Calculated properties

Formula & Space group & Case & Method & Remark & Isotropic HFCC for lanthanum-139 [MHz] & Anisotropic ¹³⁹La hyperfine coupling constant b (A∥ = a + 2b) [MHz] \\
\hline
hexagonal La2O3 & No. 164 & Zr incorporated on the La sublattice neighboring N incorporated on the O sublattice, charge +1, spin 1/2, on the O site with 6 La at a mean 2.73 Å, about C1 symmetry, nucleus: La with 7 O at 2.35 to 2.79 Å, 4.85 Å from the atom with the most spin & r²SCAN on HSE06 geometries & this charge is never the stable one; the isotropic part lacks core polarization & 11.9 & 1.67 \\